Simulation summary

At the r2SCAN meta-GGA level, NbGe2 in Fddd (no spin) shows a formation energy of -0.29 eV per atom. In the lab, NbGe2 (hexagonal, P6222) shows a formation enthalpy of -87.1 kJ/mol (298 K, derived from disproportionation temperature and thermodynamic data). At the r2SCAN meta-GGA level, BaZnPtTe3 (barium zinc platinum telluride) in P2_1/m, monoclinic shows a formation energy of -0.79 eV per atom. At the r2SCAN+U+rVV10 level, Bi2CoGaO6 in P21/m (no spin) shows a formation energy of -1.52 eV per atom. According to r2SCAN+rVV10, La2VTe4 (lanthanum vanadium telluride) in Pbam, orthorhombic has a formation energy of -1.44 eV per atom. At the r2SCAN+rVV10 level, Ga2Ge3Bi5 in P1, triclinic shows a formation energy of 0.07 eV per atom. According to r2SCAN meta-GGA, intermetallic MnCoAl2 in R-3m, rhombohedral has a formation energy of -0.16 eV per atom. According to r2SCAN+rVV10, SmAlSF4 in P-42m, tetragonal has a formation energy of -3.62 eV per atom. According to r2SCAN meta-GGA, Cu4O (copper oxide) in C2/c, monoclinic has a formation energy of -0.24 eV per atom. At the r2SCAN+rVV10 level, scandium tellurate (Sc2TeO6) in P-31c, trigonal (treated as non-magnetic) shows a formation energy of -2.68 eV per atom. At the r2SCAN+rVV10 level, ordered InTe0.5Se2.5 in P1, triclinic shows a formation energy of -0.36 eV per atom. According to r2SCAN meta-GGA, Fe2Al2Si3 (iron aluminum silicide) in P1, triclinic has a formation energy of -0.19 eV per atom. At the r2SCAN meta-GGA level, Al3B (aluminum boride) in R-3m, rhombohedral shows a formation energy of 0.02 eV per atom. According to r2SCAN meta-GGA, Ba2GaSe3 (barium gallium selenide) in Cmce, orthorhombic has a formation energy of -1.79 eV per atom. According to r2SCAN meta-GGA, Mn2Pt2AlSi in P21/m has a formation energy of -0.73 eV per atom. At the r2SCAN meta-GGA level, Co3SnSi (cobalt tin silicide) in Pmmm, orthorhombic shows a formation energy of 0.12 eV per atom. At the r2SCAN meta-GGA level, Ta2MoN5 (tantalum molybdenum nitride) in Pnn2, orthorhombic shows a formation energy of -0.93 eV per atom. At the r2SCAN meta-GGA level, TiMo6Se6S2 in R-3 shows a formation energy of -0.71 eV per atom. According to r2SCAN meta-GGA, MgAl2RuO6 in R-3 has a formation energy of -2.52 eV per atom. At the r2SCAN meta-GGA level, Hf4Mn3Co2Ga3 in C2/m shows a formation energy of -0.35 eV per atom. According to r2SCAN meta-GGA, MnRu2Ga2Ge in P4mm has a formation energy of -0.26 eV per atom. According to r2SCAN+rVV10, vanadium monotelluride (VTe) in P6_3/mmc, hexagonal has a formation energy of -0.57 eV per atom. According to r2SCAN meta-GGA, intermetallic SrLaAl in P6_3/mmc, hexagonal has a formation energy of -0.10 eV per atom. According to r2SCAN+U, Nb4VO12 (niobium vanadium oxide) in P1, triclinic has a formation energy of -2.85 eV per atom. At the r2SCAN meta-GGA level, ScFe3Si2 in P6/mmm shows a formation energy of -0.47 eV per atom.